Crystal, Space group, Case, Method, Remark, Result
zinc-blende ZnSe, F-43m, "interstitial H, net spin 0 μB at charge +1 and 1 μB at charge 0", r²SCAN, "a lower electronic state was found; one charge is never the lowest (negative U); one vibration describes it poorly; such barriers missed their lab check, and real ones can be far lower", "classical barrier for electron capture at charge state +1 (configuration-coordinate diagram) 0.42 eV; classical thermal barrier for hole capture from the 1D configuration-coordinate model, starting charge state 0 0.18 eV"
disilicon dinitride oxide, "Cmc21, orthorhombic", "chromium substitutional on silicon, net spin moment: 3 μB for charge -1, 4 μB for charge -2", HSE, "such barriers missed their lab check, and real ones can be far lower", "classical barrier for electron capture at charge state -1 (configuration-coordinate diagram) 0.10 eV; Marcus electron-capture barrier, q = -1 0.08 eV"
zinc telluride, "F-43m, cubic", "antimony substitutional on zinc, net spin moment: 1 μB for charge +2, 0 μB for charge +1", HISS, "such barriers missed their lab check, and real ones can be far lower", "classical thermal barrier for hole capture from the 1D configuration-coordinate model, starting charge state +1 0.01 eV; activation barrier for capture of a hole at charge +1, Marcus model 0.01 eV"
anatase TiO2, I41/amd, "Mn on Ti's site, net spin 4 μB at charge -1 and 5 μB at charge -2", DD-r²SCAN, "a lower electronic state was found; the host also self-traps holes; from an extrapolated curve; such barriers missed their lab check, and real ones can be far lower", "classical thermal barrier for hole capture from the 1D configuration-coordinate model, starting charge state -2 0.51 eV; activation barrier for capture of a hole at charge -2, Marcus model 0.68 eV"